DFT (PBEsol) gives orthorhombic AlGa2P3 (space group Imm2) a calculated lowest direct bandgap of 1.876 eV.